First-principles data

DFT-r2SCAN run on Cu2ZnIn2S5 (C2221) finished: clamped-ion permittivity ε∞ computed with the r2SCAN functional = 7.82
DFT-r2SCAN run on monoclinic HfNF (P21/c, monoclinic) finished: clamped-ion permittivity ε∞ computed with the r2SCAN functional = 5.18
DFT-r2SCAN run on orthorhombic Bi2TiO5 (Cmc21, orthorhombic) finished: clamped-ion permittivity ε∞ computed with the r2SCAN functional = 5.09
DFT-r2SCAN run on monoclinic CdAlSbS (Cc, monoclinic) finished: clamped-ion permittivity ε∞ computed with the r2SCAN functional = 8.25
DFT-r2SCAN run on forsterite (Mg2SiO4) (Pnma) finished: clamped-ion permittivity ε∞ computed with the r2SCAN functional = 2.72
DFT-r2SCAN run on tetragonal Ti3GeO8 (I-42m, tetragonal) finished: clamped-ion permittivity ε∞ computed with the r2SCAN functional = 6.58
DFT-r2SCAN run on ferroelectric LiNbO3 (R3c, rhombohedral) finished: clamped-ion permittivity ε∞ computed with the r2SCAN functional = 4.90 [measured: electronic permittivity 4.5 (single crystal, at 1060 nm, square of refractive index at 1.06 um)]
DFT-r2SCAN run on tetragonal MgHgTe2 (P-4m2, tetragonal) finished: clamped-ion permittivity ε∞ computed with the r2SCAN functional = 7.91
DFT-r2SCAN run on BaIn2Te4 (Cccm) finished: clamped-ion permittivity ε∞ computed with the r2SCAN functional = 7.18
DFT-r2SCAN run on Cd5OS4 (I-4m2) finished: clamped-ion permittivity ε∞ computed with the r2SCAN functional = 5.70
DFT-r2SCAN run on orthorhombic Ba4Tm6O13 (Iba2, orthorhombic) finished: clamped-ion permittivity ε∞ computed with the r2SCAN functional = 3.80
DFT-r2SCAN run on NaLaNb4O12 (I4/mmm) finished: clamped-ion permittivity ε∞ computed with the r2SCAN functional = 5.50